Simulation summary

We ran PET-OMAD-S (machine-learned potential) on Ir1 Mg1 Zn1 (space group I4mm, no. 107) and found that its ΔEf is -0.27 eV/atom.
When C4 V3 W1 (space group Pmm2, no. 25) is calculated with TM, the calculated bandgap is 0.00 eV.
We ran optB86b-vdW on Pd1 Pt1 S4 (space group P21/c, no. 14) and found that its calculated bandgap is 0.28 eV.
When Bi1 Cd2 O6 Y1 (space group R3, no. 146) is calculated with r²SCAN, the direction-averaged hole mass mh (harmonic mean) is 3.446 m₀.